First-principles data

r2SCAN+U run on MgGaVO4 [Imma] (remark: has imaginary modes; without LO-TO splitting) finished: highest-frequency Γ mode without LO–TO splitting = 723 cm⁻¹